a-InGaZnO (In:Ga:Zn = 2:1:2), O atom (bonded to 2 In and 2 Zn; 3.17 Å from the defect) at an O vacancy (charge +2; the missing O was bonded to 2 In and 2 Zn; nearest metals In at 2.4 Å, Zn at 2.7 Å, In at 2.8 Å, Zn at 3.2 Å and In at 3.6 Å)
functional: r2SCAN
remark: such values missed their lab check; a learned potential made the glass; includes a lasting rearrangement of the glass
¹⁷O QCC (C_Q): 2.91 MHz
electric-field-gradient (EFG) asymmetry η: 0.36

otherwise clean Si(001)-2×1 with one As atom in the nearest like top site not bonded to the site, reaction H* + H* → H2(g) (recombinative desorption) at neighbouring atoms of two dimers in one row (Si-H and Si-H), 2.36 nm² cell
functional: r²SCAN+rVV10
remark: a bare dimer is flat rather than buckled in some state
R(H-H) in the transition-state geometry, new bond: 0.82 Å
TS bond length of the shorter of the two Si–H bonds that are cleaved: 2.19 Å
transition-state interatomic distance of the Si–H bond broken in the reaction, larger of two values: 2.20 Å
lower bound on the size of the imaginary frequency along the reaction coordinate at the TS: 355 cm^-1

β-Si₃N₄(0001) with 6.0 NH₂/nm² and 6.0 NH/nm², band of the rock of SiH3 bonded to N (mixed with the skeletal bend at Si bonded to four N; the higher in wavenumber of 2 such; one mode per cell) at the reacting site after the step N-H* + SiH3(NiPr2) → N-SiH3* + HNiPr2, 1.5 nm² cell
functional: rev-vdW-DF2
remark: such values missed their lab check in r2SCAN+rVV10; the product may have lower forms
ω_harm: 784 cm^-1

the reaction CHC* → C2* + H* on Ru/Si-terminated CsCl-type RuSi(110)
functional: r²SCAN+rVV10//rev-vdW-DF2
remark: the same calculation in rev-vdW-DF2 missed its lab check; the surface itself rearranges
intrinsic activation energy of the surface step, from the adsorbed reactant: 1.71 eV

Sn3/W(110), lowest form found, unreacted with the surface
functional: PBEsol
remark: the same calculation in r2SCAN+rVV10 missed its lab check
binding energy per atom relative to isolated adatoms (positive = bound): 0.16 eV
energy required to detach a single atom from the cluster onto the bare surface as an isolated adatom: 0.20 eV

alpha-aluminum oxide, point defect Ni_Al, in its lowest form at each charge
functional: r2SCAN
remark: the supercell may bias an open shell's anisotropy; not checked against measurements
lowest principal value of the elastic dipole tensor for q = -1, EF = E_VBM (positive = expansive): 1.4 eV
intermediate principal component of the defect elastic dipole in charge state -1, Fermi energy at the valence-band maximum, positive for a defect that expands the host: 10.3 eV
largest elastic dipole eigenvalue at charge -1, Fermi energy at the valence-band maximum (positive if the lattice expands): 10.3 eV

bare Cu(111) as against amorphous SiO₂ with 4.1 × 10¹⁴ OH/cm², initial uptake of tetrakis(tert-butoxo)hafnium after the inhibitor (dimethylamino)trimethylsilane (100 Pa; a full layer wherever it stays), precursor at 10 Pa
functional: transition-state theory on r²SCAN+rVV10 (no better than guessing on published processes)
remark: this method missed its lab check on sticking probabilities; first steps on ideal surfaces, not a film's selectivity; one patch of a glass that a learned potential made; the slab has a lower form; this approach missed its lab check on selectivity; uptake on SiO2 is rough
log10 uptake rate on Cu(111) minus log10 uptake rate on SiO₂ at 150 °C: 29.2
log10 uptake rate on Cu(111) minus log10 uptake rate on SiO₂ at 250 °C: 24.9

an O vacancy near the interface of SiO2 on the polar faces of GaN, 3.6 Å into the amorphous SiO2 from interface 1, the Ga face, (0001), of GaN against SiO2, at a site bonded to 2 Si, Fermi level at the VBM of GaN, against O2 molecules
functional: r2SCAN
remark: one site in one model; a nearby site is lower; a lower state of another sort isn't counted; not checked against measurements
formation energy, charge state +1: 4.61 eV

zirconium mononitride in Fm-3m, no. 225, Ag interstitial migration
functional: RPBE on r²SCAN geometries
remark: not checked against measurements
3D migration barrier: 1.39 eV
solution energy at the highest saddle point, relative to bulk Ag: 11.30 eV
relative energy of the true interstitial configuration, referenced to the most stable configuration with the atom on a host site: 0.91 eV
activation energy for migration as a true interstitial, with no stop on a host atom's site: 0.48 eV

dissociative electron ionisation of an isolated GeH₂Cl₂ molecule giving neutral GeHCl₂, H⁺ and 2 outgoing electrons
functional: PBE0-D3(BJ)//ωB97X-D3(BJ)
remark: not checked against measurements
0 K thermochemical threshold energy: 16.90 eV

amorphous gallium zinc oxide with an atomic Ga:Zn ratio of 1:5, Zn atom (bonded to 4 O; 3.99 Å from the defect) at an O vacancy holding one H (charge +1; as H on metal; the missing O was bonded to 2 Ga and 1 Zn; nearest metals Ga at 1.7 Å, Zn at 1.8 Å, Ga at 3.0 Å, Zn at 3.5 Å and Zn at 3.5 Å)
functional: HSE06 on r²SCAN geometries
remark: such values missed their lab check; a learned potential made the glass; includes a lasting rearrangement of the glass
⁶⁷Zn NQCC (C_Q): 16.6 MHz

PtAl2 in Fm-3m, slip by 1/2[1-10] on (111), between atomic planes 0.85 Å apart, between its closer planes
functional: LDA on r²SCAN geometries
remark: not checked against measurements
γ_usf with in-plane atomic positions held fixed and relaxation along the plane normal: 2355 mJ/m²

gas-phase reaction SiH₂I₂ + HI → SiHI₃ + H₂
functional: transition-state theory with Eckart tunneling on PBE0-D3(BJ)//ωB97X-D3(BJ)
remark: the same calculation in ωB97M-V missed its lab check on rates
decadic logarithm of the reaction rate constant in cm³ per molecule per second at 100 °C in the high-pressure limit: -32.2
decadic logarithm of the reaction rate constant in cm³ per molecule per second at 200 °C in the high-pressure limit: -28.1
decadic logarithm of the reaction rate constant in cm³ per molecule per second at 300 °C in the high-pressure limit: -25.4
decadic logarithm of the reaction rate constant in cm³ per molecule per second at 400 °C in the high-pressure limit: -23.5

non-crystalline InGaZnO₄ formed by cooling at 270 kelvin per picosecond, O atom (bonded to 1 In, 1 Ga and 2 Zn; 2.66 Å from the defect) at interstitial H (charge -1; as H on metal; nearest metals Ga at 1.6 Å, Zn at 2.5 Å, Zn at 2.8 Å, Ga at 3.1 Å and Ga at 3.2 Å)
functional: r2SCAN
remark: not checked against measurements; a learned potential made the glass; usually not the lowest form at this charge; without the cell's charged background, about 0.2 eV higher per unit of positive charge; with the core hole its sign may differ
ΔEB(O 1s, initial state) with respect to the pristine-film O average: -0.78 eV
O 1s binding energy shift in the initial-state approximation, relative to the same atom without the defect: -0.26 eV

diamond cubic silicon in Fd-3m, no. 227, Ge_Si–Va_Si pair, net spin 1 μB at charge -1 and 0 μB at charge -2, in a metastable form at charge -1
functional: r2SCAN
remark: one charge would lose its carrier to a band; such energies were too low in their lab check
vertical photoionisation energy for electron release from charge state -2: 0.18 eV
vertical emission energy for radiative capture of a hole by the defect in charge state -2: 0.59 eV

zinc-blende CdS in F-43m, Ru on Cd's site
functional: HSE06
zero-phonon line for electron capture in charge state +2: 1.38 eV
reorganisation energy λ for electron capture by a centre of charge +2: 0.49 eV
mean energy of the phonons coupled to electron capture by a center of charge +2: 31 meV
S (Huang–Rhys, lower bound) for e⁻ capture at q = +2: 15.5
classical NMP barrier (e⁻ capture, initial charge state +2): 0.41 eV
luminescence band maximum for radiative capture of an electron by the defect with charge +2: 0.89 eV